First-principles data

HSE06 run on interstitial O near the a-HfO2/a-SiO2 interface, 6.0 Å from interface 1 in a-HfO2, bonded to 2 O for q = +2 and to 3 Hf for q = -2 (remark: one site in one model; a metastable level; includes a wider rearrangement of the stack; the defect moves or rebonds away from this site; not converged with the cell's size; its depth differs with its charge; this method missed its lab check) finished: trap energy ET − EV for the +1/-2 transition, with respect to the a-HfO2 valence band = 1.45 eV, trap energy ET − EV for the 0/-1 transition, with respect to the a-HfO2 valence band = 1.76 eV, trap depth below the conduction band of amorphous HfO2, 0/-1 transition = 3.79 eV, trap energy ET − EV for the 0/-1 transition, with respect to the a-SiO2 valence band = 2.50 eV, trap depth below the conduction band of amorphous SiO2, 0/-1 transition = 4.98 eV, trap energy ET − EV for the -1/-2 transition, with respect to the a-HfO2 valence band = 1.18 eV